Calculated properties

| Formula | Symmetry | Case | Method | Volume [Å³/atom] |
|---|---|---|---|---|
| NbSeS | P-3m1, no. 164 | P-3m1 atomic arrangement with 38% mixed pairs | GFN1-xTB (tight binding) | 16.1 |
| Y2Cu2In | P4/mbm | +1.6% uniaxial strain along [110] | PET-MAD-S 1.6 (machine-learned potential) | 21.4 |
| NbWCo10 | P312 | at 3 GPa | PBEsol | 11.0 |
| Al2MoNbTi | P-1, no. 2 | uniaxially strained by +1% along [001] | PBEsol | 15.9 |